{"formula": "cubic Ga₆Sr₄O₁₂S", "sg": "#217", "xc": "PBEsol", "lowest ω_opt(Γ) (< 0 if imaginary) [cm^-1]": -38.45, "relative permittivity εr (electronic contribution, averaged over directions)": 3.104, "orientationally averaged refractive index in the long-wavelength limit": 1.762, "refractive index difference ne − no": 0.000}
{"formula": "hexagonal Au₆TiY₂", "sg": "#191", "xc": "HSE06", "theoretical energy gap [eV]": 0.00}